DFT results

| Compound | Symmetry | Case | Method | Remark | Result |
|---|---|---|---|---|---|
| L21 FeCo2Ga | - | uniaxial strain ε = -1.5% along [111] | r2SCAN meta-GGA | - | DOS near EF (about ±0.2 eV) 0.377 states/eV per atom; average Fermi velocity 5.075 10⁵ m/s; spin polarization near the Fermi level -2.68 %; max. atomic spin moment ms 2.955 μB; strain energy 2.972 meV per atom; uniaxial stress σ (positive in tension) -5.828 GPa |
| CaPdAu6 | I4/mmm | - | DFT (PBEsol) | - | elastic stiffness constant C33 179.1 GPa; elastic stiffness constant C44 47.01 GPa; Poisson's ratio (Voigt–Reuss–Hill average) 0.382; polycrystalline longitudinal elastic wave velocity vl 3.449 km s⁻¹; S-wave velocity of the polycrystalline material 1.506 km s⁻¹; Debye temperature from elastic constants 195.4 K |
| hexagonal C1 Mo1 N1 Nb1 | No. 187 | - | DFT (PBEsol) | - | V/N 11 Å³/atom |
| rhombohedral F2 Lu2 O1 Se1 | No. 166 | +1% (11-20) biaxial strain | DFT (PBEsol) | - | static relative permittivity 16 |
| Zr4Rh4Bi3Sb | P-43m | - | SCAN | doubtful: it includes the strain energy of another functional's geometry | energy of mixing ΔE_mix (reference states: ZrRhSb and ZrRhBi, both in space group F-43m) 1.146 meV per atom |
| HfMoGe4 | C2/m | - | r2SCAN-L | doubtful: it includes the strain energy of another functional's geometry | E_f -0.1 eV atom⁻¹ |
| orthorhombic Ta3 W1 | No. 71 | - | r2SCAN meta-GGA | - | lattice parameter a 4.621 Å; lattice constant b 4.611 Å; cell parameter along the c axis 6.523 Å; mass per unit volume 17.36 g/cm³; mean nearest-neighbour distance 2.824 Å; mean Ta–neighbor distance (8 nearest neighbors) 2.826 Å |
| trigonal In2 La3 Si1 | No. 164 | - | MACE-MPA-0 (machine-learned potential) | - | Voigt–Reuss–Hill shear modulus 16.51 GPa; Young's modulus E in the Hill approximation 44.95 GPa; elastic stiffness constant C11 77.86 GPa; elastic stiffness constant C12 51.62 GPa; elastic stiffness constant C13 29.39 GPa; elastic stiffness constant C33 109.4 GPa |
| tetragonal Au3 Ta4 Zn1 Zr4 | No. 107 | - | DFT (PBEsol) | - | DOS near EF (about ±0.4 eV) 0.823 states/eV per atom; Voigt–Reuss–Hill shear modulus 57.04 GPa; Young's modulus E in the Hill approximation 152.6 GPa; elastic stiffness constant C11 244.8 GPa; elastic stiffness constant C12 90.34 GPa; elastic stiffness constant C13 130.2 GPa |
| cubic Ag1 As1 Li1 Na1 | No. 216 | - | HSE06 hybrid DFT | doubtful: it includes the strain energy of another functional's geometry | E_f -0.4 eV atom⁻¹ |
| tetragonal ordered Si0.75Ge0.25O2 | No. 81 | - | DFT (PBEsol) | - | static relative permittivity 4 |
| tetragonal Cu5 Rh1 | No. 123 | - | r2SCAN meta-GGA | - | electrical resistivity at 300 K 7 uOhm cm |
| monoclinic Br1 F1 Ni1 | No. 11 | - | HISS | - | calculated electronic band gap 4.1 eV |
| monoclinic K1 Li2 O3 P1 S1 | No. 8 | - | DFT (PBEsol) | - | conduction-band effective mass 0.48 m_e |
| ScY2Ga2N5 | R3m | - | r2SCAN+D3(BJ) | doubtful | hole effective mass (harmonic mean over directions) 4.848 m_e |
| monoclinic Cd1 Hg1 Se3 Te1 Zn2 | No. 8 | - | r2SCAN meta-GGA | - | conduction-band effective mass 0.08 m_e |
| monoclinic C3 N6 Y2 | No. 12 | -1.5% (001) biaxial strain | HSE06 hybrid DFT | - | lattice parameter a 14.08 Å; lattice constant b 3.735 Å; cell parameter along the c axis 5.225 Å; mass per unit volume 3.616 g/cm³; mean nearest-neighbour distance 1.419 Å; smallest first-neighbour distance of carbon 1.200 Å |
| monoclinic Mo1 S1 Te1 | No. 12 | in the HfSTe lattice | PBEsol+SOC | - | net magnetic moment μ 0.0 μB per atom |
| WTlOIBr3 | Cm | - | rVV10 | - | bulk modulus K 33 GPa |
| trigonal Ni2 P2 Sc1 | No. 164 | - | r2SCAN+rVV10 | - | E_f -1.0 eV atom⁻¹ |
| half-Heusler ZrRuTe | - | uniaxial ε_[111] = +2.4%, ε⊥ = 0 | r2SCAN meta-GGA | without LO-TO splitting | top zone-centre optical mode 203 cm⁻¹ |
| triclinic bismuth disulfide | No. 2 | - | DFT (PBEsol) | doubtful | direction-averaged optical dielectric constant 10.58; mean long-wavelength refractive index 3.252 |
| tetragonal ordered ZnSe0.25Te0.75 | No. 115 | - | r2SCAN meta-GGA | - | mass per unit volume 5.551 g/cm³; mean nearest-neighbour distance 2.585 Å; lattice parameter a 4.254 Å; cell parameter along the c axis 11.96 Å; average nearest-neighbor distance at the 4-coordinate Zn site 2.601 Å |
| Zr2Ti3WC6 | P4/mmm | - | DFT (PBEsol) | - | bulk modulus K 269 GPa |